At the MACE-MPA-0 (machine-learned potential) level, neutral antisite Zn on the Cu sublattice (site 1 of 3) in ZnCu2Sc3 (space group No. 164) (relative to the pure elements, supercell of 36 atoms) shows a defect formation energy of -0.12 eV.
According to vdW-DF-cx, a neutral Te vacancy (site 5 of 6) in TaTe3 (space group No. 11) (Ta-rich case, periodic cell with 32 atoms) (remark: doubtful: it includes the strain energy of another functional's geometry) has a defect formation energy of 2.40 eV.
According to SOGGA, neutral antisite Co on the Al sublattice (11-fold site) in Al4Co2Sc3 (space group No. 174) (relative to the pure elements, supercell of 27 atoms) (remark: doubtful: it includes the strain energy of another functional's geometry) has a defect formation energy of 0.91 eV.
According to rVV10, neutral antisite S on the Sn sublattice in Nb2ZrSnS8 (space group No. 156) (relative to the pure elements, supercell of 48 atoms) has a defect formation energy of 2.33 eV.
At the r2SCAN meta-GGA level, neutral O at an interstitial site in Al2Ni3Co2 (space group No. 12) (relative to the pure elements, supercell of 28 atoms) (remark: doubtful: it includes the strain energy of another functional's geometry) shows a defect formation energy of -0.18 eV.
At the r2SCAN meta-GGA level, a neutral In-on-Cu antisite in MgTiCu4In2 (space group P4/mmm) (32-atom cell, from the pure elements) shows a defect formation energy of 1.22 eV.
According to r²SCAN+rVV10, a neutral Ni vacancy (site 3 of 3) in ZnNi4Y2As3 (space group No. 115) (relative to the pure elements, supercell of 30 atoms) has a defect formation energy of 0.53 eV.
At the DFT (PBEsol) level, a neutral Pd vacancy (next to 6 Ni and 6 Pd) in Ni2Pd3 (space group No. 15) (Pd-rich case, periodic cell with 30 atoms) shows a defect formation energy of 1.44 eV.
At the rVV10 level, a neutral F vacancy (next to 1 V) in Ge2VF8 (space group C2/m) (33-atom cell, from the pure elements) shows a defect formation energy of 3.51 eV.
According to r2SCAN meta-GGA, a neutral Ti vacancy in Ti2NbAl9 (space group Immm) (36-atom cell, from the pure elements) has a defect formation energy of 2.68 eV.
According to r²SCAN+rVV10+SOC, neutral antisite Sb on the Pt sublattice (next to 11 Pt and 1 Sb) in Pt8Sb (space group No. 139) (Sb-rich case, periodic cell with 27 atoms) (remark: doubtful: it includes the strain energy of another functional's geometry) has a defect formation energy of -0.29 eV.
At the vdW-DF3-opt1 level, a neutral Cu vacancy in SrScCuTe3 (space group Cmcm) (36-atom cell, from the pure elements) (remark: doubtful: it includes the strain energy of another functional's geometry) shows a defect formation energy of 0.27 eV.
According to DFT (PBEsol), a neutral Ag vacancy in AgAuHf (space group No. 129) (relative to the pure elements, supercell of 24 atoms) has a defect formation energy of 0.93 eV.
According to HSE06 hybrid DFT, a neutral Te vacancy (next to 3 Cd and 1 Mg) in Mg3Cd3S4Te2 (space group Cm) (36-atom cell, from the pure elements) (remark: doubtful: it includes the strain energy of another functional's geometry) has a defect formation energy of 1.94 eV.
According to r²SCAN+D3(BJ)-ATM, a neutral Al-on-Mo antisite in Ti4MoAl3 (space group P4/mmm) (32-atom cell, from the pure elements) has a defect formation energy of 0.20 eV.
According to r²SCAN+rVV10, a neutral W vacancy in Mo3W2Nb (space group No. 65) (relative to the pure elements, supercell of 36 atoms) has a defect formation energy of 4.12 eV.